First-principles data

hybrid DFT (HSE06) gives MnFeSe2 (R3m, #160) a theoretical band-gap energy of 2.7 eV.

r2SCAN+rVV10 predicts that NaAu3Tl2As2 (R3m, #160) has a volume of 24 Å³ per atom.